1. Ta2VC3(131) surface (#12): DFT (r2SCAN) γ_surf 1.6 J/m^2
2. LaMoBO6 (#14): DFT (r2SCAN) shear modulus 37 GPa, Young's modulus 100 GPa
3. Ni3In (#194): DFT (PBEsol) theoretical density 9.66 g/cm^3, formation energy ΔE_cp relative to the most competing phases 18 meV per atom, electronic density of states at the Fermi level N(E_F) 1.15 per eV per atom
4. lithium zinc thiophosphate (LiZnPS4) (#82): r2SCAN+rVV10 self-trapped hole (STH) level above E_v 0.72 eV, self-trapping energy for holes 0.04 eV
5. FeMo7(P2O7)8 (P-1): r2SCAN+U atomic volume 13 Å3/atom
6. Ba3Ni2O6 (#139): DFT (r2SCAN) (remark: the magnetic order is undecided) maximum atomic magnetic moment μ_max 0.92 Bohr magnetons, saturation magnetisation μ_0M_s 0.00 T, absolute spin polarisation at the Fermi level 0.00 %, E(lowest non-FM order) − E(FM) -3 meV per magnetic atom
7. MgSc2Te4 (C2/m): derived from HSE06, and from the study of doping limits (r2SCAN, against HSE06's band edges) separation of the n-type and p-type Fermi-level pinning energies 0.74 eV
8. K2Ba2Pt (P-3m1): r2SCAN+rVV10 theoretical density 3.27 g/cm^3, formation energy ΔE_cp relative to the most competing phases 9 meV per atom, E_coh per atom 2.87 eV per atom, electronic density of states at the Fermi level N(E_F) 0.63 per eV per atom
9. Ca3Ni4Ge4(114) surface (#71), NM calculation: DFT (r2SCAN) vacuum work function 3.8 eV
10. Mg2CdTe3 (Cc): G0W0 with spin-orbit coupling calculated band gap E_g 3.0 eV
11. Rh3B(021) surface (#62): DFT (r2SCAN) vacuum work function 5.0 eV
12. Sr24Ca7PbO32 (#160): PBE0 theoretical density 4.89 g/cm^3, formation energy ΔE_cp relative to the most competing phases 33 meV per atom
13. HfZr9In2 (P4/mmm): DFT (r2SCAN) E_f -0.2 eV per atom
14. Zn2SiTe4 (#121): r2SCAN+rVV10 atomic volume 30 Å3/atom
15. LuNbGe (#129): r2SCAN+rVV10 compression modulus 118 GPa
16. K2LiInAs2 (Cmce): hybrid DFT (HSE06) calculated band gap E_g 1.4 eV